First-principles data

BiO2 (P2/c) by r²SCAN+D4 → formation energy -1.1 eV per atom
TbCoBeSi (Cmcm) by PBE → formation energy -0.5 eV per atom